Computed values

formula	symmetry	functional	result
tetragonal LuAu4	I4/m, tetragonal	r2SCAN	cell volume per atom 18.5 Å³ per atom
WO3	Pm	r²SCAN + SOC	valence-band spin splitting 8 meV; energy separation of the spin-split conduction bands 100 meV
TlPu2Cl6	C2/m	r²SCAN+U	magnetisation μ_0M 0.41 T
cubic Lu2Ni21B6	Fm-3m, cubic	r2SCAN	number of electrons in occupied 5d states per Lu atom 2.5; occupied Lu 5d band center relative to the Fermi level -3.14 eV; number of electrons in occupied 4f states per Lu atom 14; occupied Lu 4f band center relative to the Fermi level -3.94 eV; number of electrons in occupied 3d states per Ni atom 8.8; occupied Ni 3d band center relative to the Fermi level -2.10 eV
monoclinic C5H10Br2O2	P2_1/c, monoclinic	r²SCAN+rVV10	bulk modulus K 14 GPa
monoclinic (H3O)CF3SO3	P2_1/c, monoclinic	HSE06	calculated band gap E_g 8.61 eV
monoclinic CoRh3As4	Pm, monoclinic	r2SCAN	total magnetic moment per atom 0.15 μB/atom
tetragonal In2Se5	I4/m, tetragonal	r²SCAN+rVV10	cell volume per atom 27.0 Å³ per atom
tetragonal Ca2Ni3RhP4	P-4m2, tetragonal	r2SCAN	Ca 3d partial density of states at the Fermi level per eV per Ca atom 0.27; Ni 3d partial density of states at the Fermi level per eV per Ni atom 0.61; Rh 4d partial density of states at the Fermi level per eV per Rh atom 0.90; P 3p partial density of states at the Fermi level per eV per P atom 0.40
NaGdF4	I41/amd	HSE06	calculated band gap E_g 9.02 eV
tetragonal Ba2MgAg3Al4	P-4m2, tetragonal	r2SCAN	imaginary part of the interband dielectric function at 3 eV 7.8; imaginary part of the interband dielectric function at 5 eV 4.1
La3Ag4Sn2	C2/m	r2SCAN	imaginary part of the interband dielectric function at 0.5 eV 34; imaginary part of the interband dielectric function at 0.75 eV 29; imaginary part of the interband dielectric function at 1 eV 33; imaginary part of the interband dielectric function at 1.25 eV 28; imaginary part of the interband dielectric function at 1.5 eV 25; imaginary part of the interband dielectric function at 2 eV 17
cubic Sc6Ru7Ga16	Fm-3m, cubic	r2SCAN	Sc-site V_zz 4.25 ×10²¹ V/m²; η_Q(Sc) 0.00; modulus of the scandium nuclear quadrupole coupling e²Qq/h 22.6 MHz; highest NQR transition frequency for Sc 4.85 MHz
rhombohedral PuOCl	R-3m, rhombohedral	r²SCAN+rVV10	electron density-of-states effective mass 13 m_e; conduction band effective density of states N_c at 300 K 1.2e+21 cm⁻³; separation between the lowest conduction band and the next one of the same spin 0.20 eV; hole effective mass 21 m_e; m*_DOS,h 28 m_e; effective density of states in the valence band at 300 K 3.7e+21 cm⁻³
monoclinic FrPuSbO6	C2/m, monoclinic	r2SCAN	absolute local spin moment on Pu including SOC 1.79 μ_B; total spin moment (SOC included) 1.87 μB per formula unit
orthorhombic Hg3CdSe4	Pmn2_1, orthorhombic	r²SCAN+rVV10	Pugh's ductility index (B/G) 4.20; longitudinal wave velocity 3.06 km/s; transverse sound velocity 1.30 km/s; average speed of sound 1.47 km/s; Θ_D 142 K; κ_min 0.33 W/m·K